| Crystal | Space group | Functional | B0 [GPa] |
|---|---|---|---|
| HfTi3B8 | P6/mmm | r²SCAN | 259 |
| NaGe2N3 | Cmc21, orthorhombic | r²SCAN+rVV10 | 155 |
| Ga2Si2O7 | C2/c | r²SCAN | 129 |
| AuAs2 | Pa-3, cubic | r²SCAN | 101 |
| La3Ga5GeO14 | P3, trigonal | r²SCAN | 145 |
| Si2BAs | R3m, rhombohedral | r²SCAN | 106 |
| AgHg2AlTe4 | I-42m, tetragonal | r²SCAN+rVV10 | 46 |
| C14 Nb2Co3Si | - | r²SCAN | 210 |